First-principles data

organosilica glass (SiCOH) with equimolar CH3 and Si (model composition Si₂₂C₂₂O₃₃H₆₆), one Ne atom, at one cell's bottleneck, centred 1.56 Å from the nearest atom of the undisturbed glass, closest contact Ne to H 2.48 Å | r2SCAN+rVV10 (remark: the glass is a bond-switching model) | length of the jump through the saddle point: 5.0 Å | max. net displacement of a matrix atom in the diffusion jump: 0.5 Å | activation energy for that single hop out of the shallower well (coarser computational settings): 0.12 eV | activation energy for that single hop out of the deeper well (coarser computational settings): 0.15 eV
phosphosilicate glass with one P to eight Si (modelled as Si32P4O74), one triplet O2 molecule, at one cell's bottleneck, centred 2.11 Å from the nearest atom of the undisturbed glass, closest contact O to O 2.49 Å | r2SCAN+rVV10 (remark: the glass is a bond-switching model; the search can miss sites where the gas takes an electron or reacts) | length of the jump through the saddle point: 7.5 Å | max. net displacement of a matrix atom in the diffusion jump: 0.0 Å | activation energy for that single hop out of the shallower well (coarser computational settings): 0.86 eV | activation energy for that single hop out of the deeper well (coarser computational settings): 0.87 eV
amorphous SiOCN network in which 11% of the atoms are hydrogen (simulation cell Si₄₀O₄₀N₁₈C₁₀H₁₄), one CO2 molecule, at one cell's bottleneck, in a ring of 10 Si, 3 C and 7 O atoms, centred 1.48 Å from the nearest atom of the undisturbed glass, closest contact O to H 2.06 Å | r2SCAN+rVV10 (remark: the glass is a bond-switching model; for the intact gas, which may also react with the glass) | length of the jump through the saddle point: 3.4 Å | max. net displacement of a matrix atom in the diffusion jump: 1.3 Å | activation energy for that single hop out of the shallower well (coarser computational settings): 0.20 eV | activation energy for that single hop out of the deeper well (coarser computational settings): 0.80 eV
densified form of amorphous SiO₂, one Kr atom, at one cell's bottleneck, in a ring of 8 Si and 8 O atoms, centred 1.69 Å from the nearest atom of the undisturbed glass, closest contact Kr to O 2.60 Å | r2SCAN+rVV10 (remark: the glass is a bond-switching model) | length of the jump through the saddle point: 6.5 Å | max. net displacement of a matrix atom in the diffusion jump: 0.8 Å | activation energy for that single hop out of the shallower well (coarser computational settings): 1.13 eV | activation energy for that single hop out of the deeper well (coarser computational settings): 2.87 eV
carbon-doped oxide (SiCOH) with two CH3 for every three Si (amorphous Si₂₇C₁₈O₄₅H₅₄ model), one CH4 molecule, at one cell's bottleneck, centred 1.98 Å from the nearest atom of the undisturbed glass, closest contact H to H 2.02 Å | r2SCAN+rVV10 (remark: the glass is a bond-switching model; one of the path's saddles is unconfirmed, so the barrier may be too low) | length of the jump through the saddle point: 3.0 Å | max. net displacement of a matrix atom in the diffusion jump: 1.1 Å | activation energy for that single hop out of the shallower well (coarser computational settings): 0.06 eV | activation energy for that single hop out of the deeper well (coarser computational settings): 0.22 eV
amorphous SiC:H with a hydrogen content of 42 at.% (simulation cell Si₄₀C₄₄H₆₀), one NO molecule, at one cell's bottleneck, in a ring of 9 Si and 9 C atoms, centred 1.74 Å from the nearest atom of the undisturbed glass, closest contact O to H 1.89 Å | r2SCAN+rVV10 (remark: the glass is a bond-switching model; the search can miss sites where the gas takes an electron or reacts; for the intact gas, which may also react with the glass; the gas is partly an ion, which semilocal DFT favours; the barrier is only a lower bound for its path; a lower path may be missing) | length of the jump through the saddle point: 3.6 Å | max. net displacement of a matrix atom in the diffusion jump: 0.9 Å | activation energy for that single hop out of the shallower well (coarser computational settings): 0.23 eV | activation energy for that single hop out of the deeper well (coarser computational settings): 1.41 eV
methylated silica glass (SiCOH) with three Si atoms per methyl group (simulation cell Si₃₀C₁₀O₅₅H₃₀), one CO2 molecule, at one cell's bottleneck, in a ring of 11 Si and 11 O atoms, centred 1.64 Å from the nearest atom of the undisturbed glass, closest contact O to H 2.38 Å | r2SCAN+rVV10 (remark: the glass is a bond-switching model) | length of the jump through the saddle point: 5.5 Å | max. net displacement of a matrix atom in the diffusion jump: 0.6 Å | activation energy for that single hop out of the shallower well (coarser computational settings): 0.53 eV | activation energy for that single hop out of the deeper well (coarser computational settings): 0.55 eV
amorphous Ga2O3, one He atom, at one cell's bottleneck, in a ring of 4 Ga and 4 O atoms, centred 1.59 Å from the nearest atom of the undisturbed glass, closest contact He to O 2.06 Å | r2SCAN+rVV10 (remark: a learned potential made the glass) | length of the jump through the saddle point: 3.2 Å | max. net displacement of a matrix atom in the diffusion jump: 0.2 Å | activation energy for that single hop out of the shallower well (coarser computational settings): 0.82 eV | activation energy for that single hop out of the deeper well (coarser computational settings): 0.88 eV
a-SiCN:H with 39 at.% H (modeled as Si₃₆N₂₂C₂₈H₅₄), one He atom, at one cell's bottleneck, centred 1.88 Å from the nearest atom of the undisturbed glass, closest contact He to H 2.17 Å | r2SCAN+rVV10 (remark: the glass is a bond-switching model) | length of the jump through the saddle point: 5.2 Å | max. net displacement of a matrix atom in the diffusion jump: 0.3 Å | activation energy for that single hop out of the shallower well (coarser computational settings): 0.09 eV | activation energy for that single hop out of the deeper well (coarser computational settings): 0.12 eV
amorphous GeS2, one Ar atom, at one cell's bottleneck, centred 2.48 Å from the nearest atom of the undisturbed glass, closest contact Ar to S 3.02 Å | r2SCAN+rVV10 (remark: a learned potential made the glass; the top is approximate, as no saddle converged) | length of the jump through the saddle point: 5.9 Å | max. net displacement of a matrix atom in the diffusion jump: 0.7 Å | activation energy for that single hop out of the shallower well (coarser computational settings): 0.16 eV | activation energy for that single hop out of the deeper well (coarser computational settings): 0.66 eV
borophosphosilicate glass with three B and two P to 14 Si (modelled as Si28B6P4O75), one HCl molecule, at one cell's bottleneck, in a ring of 8 Si, 2 B, 1 P and 11 O atoms, centred 1.31 Å from the nearest atom of the undisturbed glass, closest contact H to O 2.19 Å | r2SCAN+rVV10 (remark: the glass is a bond-switching model; for the intact gas, which may also react with the glass) | length of the jump through the saddle point: 3.5 Å | max. net displacement of a matrix atom in the diffusion jump: 1.1 Å | activation energy for that single hop out of the shallower well (coarser computational settings): 0.20 eV | activation energy for that single hop out of the deeper well (coarser computational settings): 0.72 eV
a-C:H with 36 at.% H (modeled as C₉₆H₅₄), one HCl molecule, at one cell's bottleneck, centred 1.69 Å from the nearest atom of the undisturbed glass, closest contact H to H 2.07 Å | r2SCAN+rVV10 (remark: the glass is a bond-switching model; for the intact gas, which may also react with the glass) | length of the jump through the saddle point: 5.4 Å | max. net displacement of a matrix atom in the diffusion jump: 0.5 Å | activation energy for that single hop out of the shallower well (coarser computational settings): 1.57 eV | activation energy for that single hop out of the deeper well (coarser computational settings): 2.48 eV